* Sr₅Bi₂Te₂S₆ [P3̄m1]: r²SCAN with spin–orbit coupling (remark: The undoped crystal's own electrons and holes change the coefficient by 10 μV/K or more up to 10¹⁸ per cm³ at 600 K and up to 10¹⁹ at 900 K, and the second set's often at heavier doping and lower temperature too. Those values, of which some even have their sign reversed, hang on the gap, and on giving electrons and holes the same relaxation time. r2SCAN usually makes a gap too narrow. HSE06 gives these bands a gap of 0.61 eV) σc/τ (undoped, 300 K) 1.8e-07 ×10¹⁸ per Ω m s, σc/τ (undoped, 600 K) 1.3e-05 ×10¹⁸ per Ω m s
* SmAuAl [Pnma], 197Au Mössbauer spectrum: r2SCAN quadrupolar splitting for Au 1.11 mm/s, electric field gradient Vzz at Au 9.25 ×10²¹ V/m², Au-site field-gradient asymmetry parameter 0.91
* bilayer with GaTe on top of BiTeI: HSE06 with a spin-orbit shift computed band gap Eg of BiTeI 0.974 eV, computed band gap Eg of GaTe 2.105 eV
* K₄Nb₈SiO₁₈(PO₄)₄ [P4̄m2], Si antisite on the Nb site, 4i site at (0.32, 0.32, 0.5), under the growth conditions most favorable for the defect: r²SCAN with HSE06 band edges (remark: By its imaginary polar vibration the perfect crystal would distort at 0 K, and these numbers are for the undistorted form) ΔHf (EF = E_VBM + Eg/2) 1.18 eV
* RuIr₂ [P3̄m1], 193Ir Mössbauer spectrum: r2SCAN quadrupolar splitting for Ir 0.22 mm/s, electric field gradient Vzz at Ir 1.42 ×10²¹ V/m², Ir-site field-gradient asymmetry parameter 0.00
* amorphous In₄₀O₆₀, Ag at an interstitial site, site-averaged: HSE06 (remark: this method failed its lab check; a learned potential made the glass) E(+2/+3) - E_VBM 1.30 eV, E_CBM - E(+2/+3) 0.82 eV, E(+1/+2) - E_VBM 0.79 eV, E_CBM - E(+1/+2) 1.33 eV, E(+1/+3) - E_VBM 1.04 eV, E_CBM - E(+1/+3) 1.08 eV
* NbFeNiRh [Pmmm]: r²SCAN with spin–orbit coupling anisotropy constant K 0.24 MJ/m³, MCA energy 0.079 meV per magnetic atom, anisotropy field 1.5 T, dimensionless magnetic hardness (κ) 1.36, upper bound on (BH)_max 32 kJ/m³
* BaRuSbO6 [P312]: r2SCAN √⟨u_c²⟩ of O at 298 K 0.099 Å, rms vibrational amplitude of oxygen in a direction perpendicular to c at 298 K 0.091 Å